We ran optB88-vdW//rev-vdW-DF2 on the decomposition step of surface-bound cyclic CH₂CH₂CH₂CHCH to cyclic CH₂CH₂CHCHCH plus adsorbed H on Mo(110) (remark: the same calculation in rev-vdW-DF2 missed its lab check) and found that its energy barrier for the surface reaction from the adsorbed initial state is 0.44 eV and its apparent activation energy relative to the gas-phase reactant is -1.29 eV.

When the decomposition of surface-bound HCOOH to surface-bound CHOH and oxygen adatom on Ru(101̄5) is calculated with rev-vdW-DF2 (remark: this method missed its lab check), the energy barrier for the surface reaction from the adsorbed initial state is 0.75 eV and the apparent activation energy relative to the gas-phase reactant is -0.56 eV.